Computed values

Task: estimate the PBEsol result for a neutral Pt-on-Mg antisite in Mg2Pt9Ni (space group P4/mmm) (48-atom cell) (remark: doubtful).
Answer: net spin moment of the cell 0.185 μB

Q: What does r2SCAN give for a neutral W-site vacancy (V_W) in TiWMoAl (space group F-43m) (32-atom supercell, elemental reference states)?
A: The formation energy is 1.84 eV.

Task: estimate the PBEsol result for Ba4SnF10 (space group I4/m).
Answer: volume 18.8 Å³/atom

Q: What does PBEsol give for a substitutional Cd impurity at the Ca site (Cd_Ca) in CaZnPtGe2 (space group I-4m2) (sublattice concentration 1/5)?
A: The substitution energy is 2.68 eV.

Task: estimate the r2SCAN+rVV10 result for RuPt2O6 (space group P-31m).
Answer: formation energy -0.69 eV/atom

Task: estimate the LDA result for the (001) surface of NiBiSe (space group P213) (9.2 Å film).
Answer: work function 4.55 eV

Task: estimate the PBEsol result for a substitutional Si impurity at the Al site (Si_Al) (next to 2 Al and 6 Au) in La2Au7Al3 (space group P2/m) (sublattice concentration 1/6).
Answer: substitution energy 0.53 eV

Task: estimate the SG4 result for a neutral Sc-site vacancy (V_Sc) (next to 8 Pd and 6 Sc) in Sc4Pd3Zn (space group P4/mmm) (32 atoms/cell).
Answer: density of states within about 0.4 eV of the Fermi level 0.696 states/eV per atom